- inverse trirutile Cr2WO6 (P42/mnm), temperature: 300, mass of: W, mass: 52.0: Boltzmann equation in r2SCAN+U, with W's mass set to 52 (remark: without scattering by spins) orientation-averaged phonon thermal conductivity at 300 K from the Boltzmann transport equation using r²SCAN+U and a modified mass for one element 35.44 W m⁻¹ K⁻¹, maximum directional κ_lat at T = 300 K from the phonon BTE with r²SCAN+U force constants and an artificial mass for one element 39.31 W m⁻¹ K⁻¹, lattice thermal conductivity along the least conductive direction at 300 K (BTE, r2SCAN+U, atomic mass of one element modified) 33.50 W m⁻¹ K⁻¹, ratio of κ_ph in the most conductive direction to that in the least conductive at 300 K with one element assigned a different mass (BTE, r2SCAN with Hubbard U) 1.17, average κ_L without isotope scattering at 300 K (r2SCAN+U BTE, one element's mass changed) 35.93 W m⁻¹ K⁻¹, a-axis phonon thermal conductivity κ_ph at T = 300 K (Boltzmann transport, r2SCAN with Hubbard U, one element's mass artificially changed) 33.50 W m⁻¹ K⁻¹